Computed values

CoZn in P4/mmm by r2SCAN => atomic volume 12 Å³ per atom
Na2Pb2Ge2O7 in P-3 by HSE06 => calculated bandgap energy 3.7 eV
(10-2) Co2Al9 surface in P21/c, NM calculation by r2SCAN => γ_surf 1.5 J/m^2
tetragonal Mn2B in I4/mcm by r2SCAN => volumetric mass density 7.30 g/cm3, energy above the convex hull of competing phases 40 meV atom⁻¹, E_coh 4.49 eV/atom, N(EF) 0.30 per eV per atom [expt.: density = 7.2 g/cm³ (tetragonal, 298 K)]
Mg3Ni in P42/mnm by revTPSS => magnetization M 0.0 Bohr magnetons per atom
(210) ZrP2 surface in Pnma by r2SCAN => E_vac − EF 4.1 eV
(101) CaAg2O4 surface in I41/a by r2SCAN (remark: may be polar) => γ_surf 1.5 J/m^2
ordered MgTe0.5Se0.5 in P-4m2 by derived from G0W0@HSE06 => one-shot GW bandgap correction ΔEg on top of HSE06 1.02 eV